{"compound": "H_i in the interfacial region of HfSiO4 on Si(001)", "system": "0.2 Å into the amorphous HfSiO4 from interface 1, the upper (001) face of Si against HfSiO4, bonded to 1 Hf + 1 Si at charge +1, bonded to 1 Si at charge -1, Fermi level at the VBM of Si, against H2 molecules", "method": "HSE06", "remark": "one site in one model; its rebonding leaves an atom further out short of a bond; not checked against measurements", "ΔEf, charge state 0 [eV]": 1.14}
{"compound": "Cl-for-O substitution in amorphous In-Zn oxide with 1 In to every 5 Zn", "system": "average over sites, Fermi energy at the conduction band bottom, with respect to ½Cl2 and ½O2", "method": "r2SCAN", "remark": "a learned potential made the glass; not checked against measurements; the sites that gave a value needn't be typical; some sites trap no further electrons; some of its traps are shallow in r2SCAN, and may ionise in a larger cell", "ΔEf (charge -1) [eV]": 3.47}